Compound, Case, Theory, Remark, "E(0/-1) − E_v, 1L-MoS2 [eV]"
interstitial H near the interface of amorphous HfO2 on monolayer MoS2, "0.4 Å into the monolayer MoS2 from interface 2, bonded to 1 O at charge +1, bonded to 1 Hf at charge -1", HISS, one site in one model; a metastable level in HSE06; the same calculation in HSE06 missed its lab check, 2.05
(V_S + 2H) defect near the interface of amorphous Al2O3 with a MoS2 monolayer, 1.5 Å into the monolayer MoS2 from interface 1, HISS, one site in one model; one charge is only metastable; the same calculation in HSE06 missed its lab check, 2.34